First-principles data

According to r²SCAN+U, double perovskite IrNiSr₂O₆ (P2₁/c, No. 14) has a D_calc of 7.12 g/cc and an E_hull (compound itself excluded from the hull) of -39 meV atom⁻¹.

According to r²SCAN+U, BaCr2RuO6 (P2/m) has a D_calc of 5.13 g/cc and an E_hull (compound itself excluded from the hull) of 49 meV atom⁻¹.

According to r²SCAN+rVV10, MgHg3O4 (C2) has a D_calc of 10.11 g/cc, an E_hull (compound itself excluded from the hull) of 63 meV atom⁻¹ and a cohesive energy (E_coh) of 2.96 eV/atom.

At the r2SCAN meta-GGA level, calcium scandium oxide (Cmcm, No. 63) shows a D_calc of 3.89 g/cc, an E_hull (compound itself excluded from the hull) of 16 meV atom⁻¹ and a cohesive energy (E_coh) of 6.75 eV/atom. Experiment gives CaSc2O4 (Pnma) a density of 3.89 g/cm³.